Simulation summary

## cubic ordered Si0.5Sn0.375Ge0.125 (No. 215), neutral vacancy on the silicon sublattice, 32-atom supercell, referenced to the pure elements
PET-OMat-S (machine-learned potential) results
formation energy: 1.56 eV

## Cu3Au-type Pt3V, neutral vacancy on the vanadium sublattice, supercell of 32 atoms, under platinum-rich conditions
DFT (PBE) results
formation energy: -0.33 eV

## trigonal AlN3Sc2 (No. 164), neutral vacancy on the nitrogen sublattice (next to 6 Sc), 24-atom supercell, referenced to the pure elements
r2SCAN meta-GGA results
remark: doubtful: it includes the strain energy of another functional's geometry
formation energy: 4.73 eV

## GaAl2PAs2 (Imm2), neutral As vacancy, 30-atom cell, from the pure elements
MACE-MPA-0 (machine-learned potential) results
formation energy: 3.24 eV

## AlNbN2 (R-3m), neutral Nb vacancy, 28-atom cell, from the pure elements
DFT-LDA results
formation energy: 3.12 eV

## rhombohedral AsGaInSb (No. 160), neutral vacancy on the arsenic sublattice, 28-atom supercell, referenced to the pure elements
DFT (PBE) results
remark: doubtful
formation energy: 2.42 eV

## InSbTe3, neutral vacancy on the tellurium sublattice (next to 3 In and 3 Sb) in a sheet, 20-atom supercell, referenced to the pure elements
PET-MAD-S 1.6 (machine-learned potential) results
formation energy: 1.21 eV

## In3GaP4 (P1), neutral In-on-Ga antisite, 32-atom cell, from the pure elements
DFT (PBEsol) results
formation energy: 0.29 eV